{"formula": "Cd4Pr2Ru", "sg": "P4/nmm, No. 129", "xc": "DFT (r2SCAN)", "calculated density [g cm⁻³]": 8.50, "decomposition energy (negative if stable) [meV/atom]": 65, "total DOS at the Fermi energy [per eV per atom]": 0.14}
{"formula": "CaIrRh", "sg": "Cmcm, No. 63", "xc": "DFT (r2SCAN)", "calculated density [g cm⁻³]": 10.52, "decomposition energy (negative if stable) [meV/atom]": -4, "cohesion energy [eV per atom]": 5.38, "total DOS at the Fermi energy [per eV per atom]": 0.70}
{"formula": "Sc2InS4", "sg": "Fd-3m", "xc": "DFT (r2SCAN)", "calculated density [g cm⁻³]": 3.50, "decomposition energy (negative if stable) [meV/atom]": 58, "total DOS at the Fermi energy [per eV per atom]": 0.42}
{"formula": "ZnAlAsSe", "sg": "R3m", "xc": "DFT (r2SCAN)", "calculated density [g cm⁻³]": 4.49, "cohesion energy [eV per atom]": 3.35}
{"formula": "PtRb2", "sg": "Fm-3m, No. 225", "xc": "DFT (r2SCAN)", "calculated density [g cm⁻³]": 5.01, "decomposition energy (negative if stable) [meV/atom]": 123, "cohesion energy [eV per atom]": 2.41}
{"formula": "post-perovskite calcium titanium trioxide", "xc": "DFT (r2SCAN)", "calculated density [g cm⁻³]": 4.12, "cohesion energy [eV per atom]": 6.43, "experiment": "CaTiO3 (Pnma): density = 4.1 g/cm³ (293 K)"}
{"formula": "AgGeNa3Te4", "sg": "P-43n, No. 218", "xc": "r2SCAN+rVV10", "calculated density [g cm⁻³]": 4.64, "decomposition energy (negative if stable) [meV/atom]": 95, "cohesion energy [eV per atom]": 2.84}
{"formula": "trirutile O6Ta2V", "xc": "r2SCAN+U", "calculated density [g cm⁻³]": 8.09, "decomposition energy (negative if stable) [meV/atom]": -48}
{"formula": "Ra2HgSn", "sg": "Pmma", "xc": "DFT (r2SCAN)", "calculated density [g cm⁻³]": 7.49, "decomposition energy (negative if stable) [meV/atom]": 89, "cohesion energy [eV per atom]": 2.22, "total DOS at the Fermi energy [per eV per atom]": 0.68}
{"formula": "trilead tetraoxide", "sg": "Pbam, No. 55", "xc": "DFT (r2SCAN)", "calculated density [g cm⁻³]": 9.55, "decomposition energy (negative if stable) [meV/atom]": 35, "cohesion energy [eV per atom]": 3.96, "experiment": "Pb3O4 (minium, P42/mbc): density = 9.1 g/cm³ (given as specific gravity); Pb3O4 (tetragonal, P42/mbc): cohesive energy = 3.3927 eV per atom (0 K)"}
{"formula": "ScZrN2", "sg": "I41/amd", "xc": "DFT (r2SCAN)", "calculated density [g cm⁻³]": 5.83, "decomposition energy (negative if stable) [meV/atom]": -5, "cohesion energy [eV per atom]": 6.93, "total DOS at the Fermi energy [per eV per atom]": 0.24}
{"formula": "BGaTi2", "sg": "P6_3/mmc, No. 194", "xc": "DFT (PBEsol)", "calculated density [g cm⁻³]": 5.09, "decomposition energy (negative if stable) [meV/atom]": 283, "total DOS at the Fermi energy [per eV per atom]": 0.65}
{"formula": "calcium chromate(V)", "sg": "C2/c, No. 15", "xc": "DFT (PBEsol)", "calculated density [g cm⁻³]": 3.66, "decomposition energy (negative if stable) [meV/atom]": 24, "total DOS at the Fermi energy [per eV per atom]": 0.66}
{"formula": "C4Ta4W", "sg": "I4/m, No. 87", "xc": "DFT (r2SCAN)", "calculated density [g cm⁻³]": 14.88, "cohesion energy [eV per atom]": 8.39, "total DOS at the Fermi energy [per eV per atom]": 0.231}
{"formula": "CrInN11OSn3Zn7", "sg": "Pmn2_1, No. 31", "xc": "DFT (r2SCAN)", "calculated density [g cm⁻³]": 6.21, "decomposition energy (negative if stable) [meV/atom]": 33, "cohesion energy [eV per atom]": 3.62}
{"formula": "Bi3Ca2Na", "sg": "P-62m, No. 189", "xc": "rev-vdW-DF2", "calculated density [g cm⁻³]": 5.80, "decomposition energy (negative if stable) [meV/atom]": 101, "total DOS at the Fermi energy [per eV per atom]": 0.48}
{"formula": "Ge5Si", "sg": "Pbam, No. 55", "xc": "DFT (r2SCAN)", "calculated density [g cm⁻³]": 4.72, "decomposition energy (negative if stable) [meV/atom]": 40, "cohesion energy [eV per atom]": 3.97}
{"formula": "LaSbSiO6", "sg": "P-6c2", "xc": "DFT (r2SCAN)", "calculated density [g cm⁻³]": 5.63, "decomposition energy (negative if stable) [meV/atom]": 30, "cohesion energy [eV per atom]": 5.83}
{"formula": "Ba7Cd2Hf4O21Zn4", "sg": "Cmmm, No. 65", "xc": "DFT (r2SCAN)", "calculated density [g cm⁻³]": 6.86, "decomposition energy (negative if stable) [meV/atom]": 120, "cohesion energy [eV per atom]": 5.56}
{"formula": "ordered Mg0.5Cd0.5", "sg": "Pm-3m, No. 221", "xc": "DFT (r2SCAN)", "calculated density [g cm⁻³]": 5.45, "cohesion energy [eV per atom]": 1.48, "total DOS at the Fermi energy [per eV per atom]": 0.313}
{"formula": "oxovanadium(IV) sulfate", "sg": "P4, No. 75", "xc": "r2SCAN+U", "calculated density [g cm⁻³]": 3.46, "decomposition energy (negative if stable) [meV/atom]": 19, "experiment": "VO(SO4) (α, P4/n): density = 3.36 g/cm³ (powder, X-ray density)"}
{"formula": "Lu4Cu3ZnSn4", "sg": "P63/mmc", "xc": "DFT (r2SCAN)", "calculated density [g cm⁻³]": 9.23, "decomposition energy (negative if stable) [meV/atom]": 11, "cohesion energy [eV per atom]": 4.21, "total DOS at the Fermi energy [per eV per atom]": 0.14}
{"formula": "strontium indium oxide", "sg": "Cmcm, No. 63", "xc": "DFT (r2SCAN)", "calculated density [g cm⁻³]": 6.74, "decomposition energy (negative if stable) [meV/atom]": 39, "cohesion energy [eV per atom]": 4.77}
{"formula": "O5SiW", "sg": "P4/n, No. 85", "xc": "DFT (r2SCAN)", "calculated density [g cm⁻³]": 5.77, "cohesion energy [eV per atom]": 6.43}
{"formula": "CuO14S2Te2Tm2", "sg": "P-1, No. 2", "xc": "r2SCAN+U", "calculated density [g cm⁻³]": 5.74, "decomposition energy (negative if stable) [meV/atom]": -8}
{"formula": "Ga2Mn2S5", "sg": "P-3m1, No. 164", "xc": "r2SCAN+rVV10", "calculated density [g cm⁻³]": 3.83, "decomposition energy (negative if stable) [meV/atom]": 15, "cohesion energy [eV per atom]": 4.10, "experiment": "density = 3.73 g/cm³ (trigonal)"}
{"formula": "CaMg2N4W", "sg": "Pmn2_1, No. 31", "xc": "DFT (r2SCAN)", "calculated density [g cm⁻³]": 4.86, "decomposition energy (negative if stable) [meV/atom]": 1, "cohesion energy [eV per atom]": 5.22}
{"formula": "tantalum diantimonide", "sg": "C2/m, No. 12", "xc": "DFT (r2SCAN)", "calculated density [g cm⁻³]": 10.33, "decomposition energy (negative if stable) [meV/atom]": -55, "cohesion energy [eV per atom]": 4.53, "total DOS at the Fermi energy [per eV per atom]": 0.11}
{"formula": "silicon sesquitelluride", "sg": "R-3m, No. 166", "xc": "rev-vdW-DF2", "calculated density [g cm⁻³]": 5.57, "decomposition energy (negative if stable) [meV/atom]": 76, "total DOS at the Fermi energy [per eV per atom]": 0.50, "experiment": "Si2Te3 (P-31c): density = 4.39 g/cm³"}
{"formula": "AsNa3Nd", "sg": "P4/nmm, No. 129", "xc": "DFT (r2SCAN)", "calculated density [g cm⁻³]": 2.75, "decomposition energy (negative if stable) [meV/atom]": 86, "total DOS at the Fermi energy [per eV per atom]": 0.42}
{"formula": "CrFe8Sb8V7", "sg": "F-43m, No. 216", "xc": "DFT (r2SCAN)", "calculated density [g cm⁻³]": 7.42, "decomposition energy (negative if stable) [meV/atom]": 88, "cohesion energy [eV per atom]": 4.00, "total DOS at the Fermi energy [per eV per atom]": 0.55}
{"formula": "Nb2Ti", "sg": "P2_1/m, No. 11", "xc": "r2SCAN+rVV10", "calculated density [g cm⁻³]": 7.37, "decomposition energy (negative if stable) [meV/atom]": 13, "cohesion energy [eV per atom]": 6.14, "total DOS at the Fermi energy [per eV per atom]": 1.29}